{"compound": "amorphous In-Ga-Zn oxide (In:Ga:Zn = 1:4:1)", "system": "O atom (neighbours Ga at 1.84 Å (which has 3 O), Ga at 2.11 Å (4 O), Ga at 2.16 Å (6 O), Ga at 2.19 Å (5 O); 2.23 Å from the defect) at an O vacancy holding one H (charge -1; as H on metal; the missing O was bonded to 1 In and 3 Ga; nearest metals Ga at 1.8 Å, Ga at 2.0 Å, In at 2.5 Å, Ga at 2.5 Å and Ga at 3.1 Å)", "method": "HSE06 ΔSCF on r2SCAN geometries", "remark": "not checked against measurements; a learned potential made the glass; metals trap two of the electrons, and in HSE06 such forms are almost never as stable as charge +1; without the cell's charged background, about 0.2 eV higher per unit of positive charge", "O 1s XPS binding energy shift vs. the mean over O atoms in the defect-free film [eV]": -0.61}
{"compound": "hydroxylated h-La2O3(0001) with 10.0 OH nm⁻²", "system": "surface O atom (bonded to O and 5 La; 3.5 Å below the adsorbate-free surface's top heavy atom) beside reacted XeF2 (split into Xe (with no bond to the surface) and 2 × F (on La)), 0.83 nm⁻² coverage", "method": "PBEsol ΔSCF on r2SCAN+rVV10 geometries", "remark": "its lab check passed, but had no case like this; one of several forms of this termination; the surface is metastable, as it has a lower form; the substrate's O line converged slowly; other products may be lower; a little less sure, as it converged slowly", "O 1s CLS relative to the substrate component [eV]": 2.98}